Calculated properties

r2SCAN+rVV10 run on tetragonal MgZrRuRh [P4mm], Sn at the Mg position (SnMg), 1 in 8 finished: DOS within ~0.4 eV of E_F = 0.393 states/eV per atom